DFT results

Ir substituting for Al at the coincidence interface of IrAl(110) with O-terminated α-quartz SiO2(0001), one antisite atom per 1.27 nm², matched at 10:6 surface cells, rotated by 0°, SiO2 strained by 1.4% and -0.6%
functional: r2SCAN meta-GGA
remark: this method missed its lab check; an idealized interface, with no sites tried inside the SiO2; the partner has distorted; the host has moments that may be an artifact; the conductor would break within itself first; the fracture surfaces are metastable; the bare oxygen-rich face may have a lower form
per-antisite change in the ideal work of separation (Rice–Wang), IrAl fracture surface, negative if embrittling: -0.85 eV
change in the work of separation per unit area for an antisite atom on the IrAl fracture surface: -0.11 J/m^2